Calculated properties

r2SCAN run on BaZnO2 (P3121) finished: highest phonon frequency = 633 cm-1, highest longitudinal phonon frequency at gamma = 629 cm-1, mean phonon frequency = 245 cm-1, Debye temperature of the mean phonon frequency = 470 K, widest phonon gap = 124 cm-1, zero point energy = 45.6 meV/atom
r²SCAN+U run on cubic FeYBa2O6 (Fm-3m) finished: highest phonon frequency = 696 cm-1, mean phonon frequency = 297 cm-1, Debye temperature of the mean phonon frequency = 570 K, widest phonon gap = 97 cm-1, zero point energy = 55.3 meV/atom, isochoric specific heat at 298 K = 0.398 J/(g K)
r²SCAN+rVV10 run on orthorhombic lead cyanamide (Pnma) finished: highest phonon frequency = 2164 cm-1, highest longitudinal phonon frequency at gamma = 2164 cm-1, mean phonon frequency = 489 cm-1, Debye temperature of the mean phonon frequency = 937 K, widest phonon gap = 658 cm-1, zero point energy = 90.9 meV/atom
r2SCAN run on Al3O4F (Cc) finished: highest phonon frequency = 945 cm-1, highest longitudinal phonon frequency at gamma = 945 cm-1, mean phonon frequency = 478 cm-1, Debye temperature of the mean phonon frequency = 916 K, widest phonon gap = 0 cm-1, zero point energy = 88.8 meV/atom
r2SCAN run on cubic CuBi3Ba4O12 (Im-3m) (remark: has imaginary modes; may be too low, without LO-TO splitting) finished: highest phonon frequency = 576 cm-1
r²SCAN+rVV10 run on monoclinic C6H4CdN4S2 (P21/m) finished: highest phonon frequency = 3192 cm-1, mean phonon frequency = 865 cm-1, Debye temperature of the mean phonon frequency = 1659 K, widest phonon gap = 1028 cm-1, zero point energy = 160.8 meV/atom, isochoric specific heat at 298 K = 0.703 J/(g K)
r²SCAN+U run on rhombohedral ScNiF6 (R-3) finished: highest phonon frequency = 657 cm-1, highest longitudinal phonon frequency at gamma = 657 cm-1, mean phonon frequency = 291 cm-1, Debye temperature of the mean phonon frequency = 559 K, widest phonon gap = 54 cm-1, zero point energy = 54.2 meV/atom
r²SCAN+rVV10 run on orthorhombic germanium monoxide (Pca21) finished: highest phonon frequency = 657 cm-1, highest longitudinal phonon frequency at gamma = 657 cm-1, mean phonon frequency = 300 cm-1, Debye temperature of the mean phonon frequency = 575 K, widest phonon gap = 72 cm-1, zero point energy = 55.7 meV/atom
r2SCAN run on CaAsP (Pm) (remark: may be too low, without LO-TO splitting) finished: highest phonon frequency = 368 cm-1
r²SCAN+rVV10 run on monoclinic C6H8MnO4 (C2/c) finished: highest phonon frequency = 3102 cm-1, mean phonon frequency = 1086 cm-1, Debye temperature of the mean phonon frequency = 2083 K, widest phonon gap = 1394 cm-1, zero point energy = 201.9 meV/atom, isochoric specific heat at 298 K = 0.967 J/(g K)
r²SCAN+rVV10 run on orthorhombic gold difluoride (Immm) finished: highest phonon frequency = 450 cm-1, highest longitudinal phonon frequency at gamma = 450 cm-1, mean phonon frequency = 213 cm-1, Debye temperature of the mean phonon frequency = 409 K, widest phonon gap = 12 cm-1, zero point energy = 39.7 meV/atom
r2SCAN run on trigonal Ag2CaS2 (P-3m1) finished: highest phonon frequency = 301 cm-1, highest longitudinal phonon frequency at gamma = 293 cm-1, mean phonon frequency = 147 cm-1, Debye temperature of the mean phonon frequency = 281 K, widest phonon gap = 0 cm-1, zero point energy = 27.3 meV/atom
r2SCAN run on monoclinic Pb3I2O6Cl4 (C2/c) finished: highest phonon frequency = 793 cm-1, highest longitudinal phonon frequency at gamma = 792 cm-1, mean phonon frequency = 226 cm-1, Debye temperature of the mean phonon frequency = 434 K, widest phonon gap = 333 cm-1, zero point energy = 42.1 meV/atom
r2SCAN run on monoclinic potassium tetrafluoroargentate(II) finished: highest phonon frequency = 452 cm-1, highest longitudinal phonon frequency at gamma = 452 cm-1, mean phonon frequency = 194 cm-1, Debye temperature of the mean phonon frequency = 371 K, widest phonon gap = 57 cm-1, zero point energy = 36.0 meV/atom
r2SCAN run on triclinic ordered Hf0.875Zr0.125O2 (P-1) finished: highest phonon frequency = 803 cm-1, highest longitudinal phonon frequency at gamma = 803 cm-1, mean phonon frequency = 369 cm-1, Debye temperature of the mean phonon frequency = 709 K, widest phonon gap = 0 cm-1, zero point energy = 68.7 meV/atom
r2SCAN run on ThGeO4 (I41/a) finished: highest phonon frequency = 803 cm-1, highest longitudinal phonon frequency at gamma = 803 cm-1, mean phonon frequency = 363 cm-1, Debye temperature of the mean phonon frequency = 695 K, widest phonon gap = 101 cm-1, zero point energy = 67.4 meV/atom